LiAg2Cd in Fm-3m by PBEsol -> density of states within about 0.2 eV of the Fermi level 0.291 states/eV per atom, mean Fermi velocity 12.11 10⁵ m/s
HfTaS₂Te₂, nanosheet, biaxial strain ε_∥ = +0.5% by PBEsol+SOC -> density of states within about 0.2 eV of the Fermi level 0.520 states/eV per atom
In₃NSb₂ in Immm, under an applied pressure of 1.5 GPa by LDA -> density of states within about 0.2 eV of the Fermi level 0.318 states/eV per atom
TaNbC in P3m1 by LDA (remark: doubtful: the k-mesh, or the interpolation on it, may be too coarse) -> density of states within about 0.2 eV of the Fermi level 0.298 states/eV per atom
Y-Rh-Zn compound Y₂RhZn in P4/mmm, +3% (001) biaxial strain by WC (remark: doubtful) -> density of states within about 0.2 eV of the Fermi level 0.703 states/eV per atom, mean Fermi velocity 4.630 10⁵ m/s, energy relative to the unstrained cell 14.44 meV/atom
Re2S3Se, sheet, on the lattice of W2S3Se by r²SCAN+rVV10 (remark: doubtful: the cells may differ in a second way, such as a distortion that only some of them made, so their differences needn't come from the stated change) -> density of states within about 0.2 eV of the Fermi level 0.392 states/eV per atom
Sr₂ZrRuO₆ (strontium zirconium ruthenium oxide) in I4/m by PBEsol -> density of states within about 0.2 eV of the Fermi level 0.268 states/eV per atom, spin polarisation near the Fermi level -96.19 %, largest spin moment on one atom 1.062 μB
AgCuAl in P3m1, at 9 GPa by LDA (VWN) -> density of states within about 0.2 eV of the Fermi level 0.295 states/eV per atom, mean Fermi velocity 9.263 10⁵ m/s
HfWTe8 in P422 by PBEsol -> density of states within about 0.2 eV of the Fermi level 0.305 states/eV per atom
B20 MnSi in P213 by AM05 -> density of states within about 0.2 eV of the Fermi level 0.754 states/eV per atom, spin polarisation near the Fermi level -25.91 %, largest spin moment on one atom 0.841 μB [experimental value: ordered moment 0.4 μB (B20, for Mn, approximate, helical ordered state)]
PtNiGeSi in Pm by r²SCAN+rVV10 -> density of states within about 0.2 eV of the Fermi level 0.256 states/eV per atom
LiAuB2C2 in P-3m1 by PBEsol -> density of states within about 0.2 eV of the Fermi level 0.268 states/eV per atom
Al in Fm-3m, at 1.5 GPa by PBE+D3 -> density of states within about 0.2 eV of the Fermi level 0.364 states/eV per atom, mean Fermi velocity 15.02 10⁵ m/s
HfZr₃C₂N₂ in Cm, -4.5% biaxial strain parallel to (001), zero out-of-plane strain by LDA (remark: doubtful: the k-mesh, or the interpolation on it, may be too coarse) -> density of states within about 0.2 eV of the Fermi level 0.239 states/eV per atom
ordered Sn₀.₅Ge₀.₅Te₂, nanosheet by PBE -> density of states within about 0.2 eV of the Fermi level 0.630 states/eV per atom
Sr₂TiRuO₆ (strontium titanium ruthenium oxide) in P4/mmm by r²SCAN -> density of states within about 0.2 eV of the Fermi level 0.128 states/eV per atom
ordered Ta₀.₅Nb₀.₅Ru in P4/mmm by PBEsol+SOC -> density of states within about 0.2 eV of the Fermi level 0.871 states/eV per atom
RuPdNi₂Ge₄ (ruthenium palladium nickel germanide) in Pm by SCAN -> density of states within about 0.2 eV of the Fermi level 0.314 states/eV per atom
Ni3Cu3Sn2 in Pmm2 by r²SCAN -> density of states within about 0.2 eV of the Fermi level 0.479 states/eV per atom
SrYPt₄C₄ (strontium yttrium platinum carbide) in F222 by PBE -> density of states within about 0.2 eV of the Fermi level 0.449 states/eV per atom
TiWSi₄ (titanium tungsten silicide) in Amm2 by PBE -> density of states within about 0.2 eV of the Fermi level 0.566 states/eV per atom
Co₄HfZrSi₄ (cobalt hafnium zirconium silicide) in Cmmm by AM05 -> density of states within about 0.2 eV of the Fermi level 0.530 states/eV per atom
Fe-Pt-Ni compound Fe₂Pt₃Ni₃ in Pmm2, +2.4% (001) biaxial strain by PBEsol (remark: doubtful) -> density of states within about 0.2 eV of the Fermi level 0.771 states/eV per atom
Hf₂InS₃ (hafnium indium sulfide) in P3̄m1 by LDA -> density of states within about 0.2 eV of the Fermi level 0.458 states/eV per atom